Calculated properties

a two-atom system of uncharged H and Kr in free space (lowest electronic state found) was studied in scalar-relativistic r2SCAN, where its highest occupied orbital energy (0.6 Å apart) equals -2.45 eV, its highest occupied orbital energy (0.7 Å apart) equals -2.44 eV, its highest occupied orbital energy (0.8 Å apart) equals -2.43 eV, its highest occupied orbital energy (0.9 Å apart) equals -2.44 eV, its highest occupied orbital energy (1 Å apart) equals -2.36 eV and its highest occupied orbital energy (1.1 Å apart) equals -2.32 eV. Within RPBE, Zr on Ru's site next to a vacancy of Ru in hcp Ru (space group P63/mmc) (in the lowest form on its migration path) (remark: a rival form or path lies close; the same calculation in PBEsol missed its lab check) is found to have a lowest principal value of the elastic dipole (positive if it expands the crystal) of 1.0 eV, a middle principal value of the elastic dipole (positive if it expands the crystal) of 3.6 eV and a highest principal value of the elastic dipole (positive if it expands the crystal) of 10.5 eV.